| formula | symmetry | theory | remark | result |
|---|---|---|---|---|
| hexagonal Ge1 Pt1 Ti1 | P-62m | PBEsol | without LO-TO splitting | top zone-centre optical mode 274 cm⁻¹ |
| hexagonal Ba1 Sb1 Si1 | P-6m2 | sX-LDA | - | calculated bandgap 0.0 eV |
| NaIrS2 | R-3m | vdW-DF3-opt1 | - | average volume per atom 18 A^3/atom |
| RhIrCu4 | P4/mmm | PBEsol | - | lowest optical phonon frequency at Γ (imaginary shown as negative) 75.96 cm⁻¹; phonon-limited in-plane resistivity ρab at 300 K 10.01 uOhm cm; e-ph resistivity at 300 K (I ∥ c) 25.72 uOhm cm; electron-phonon mass enhancement parameter λ 0.274; electronic mean free path at T = 300 K 6.705 nm |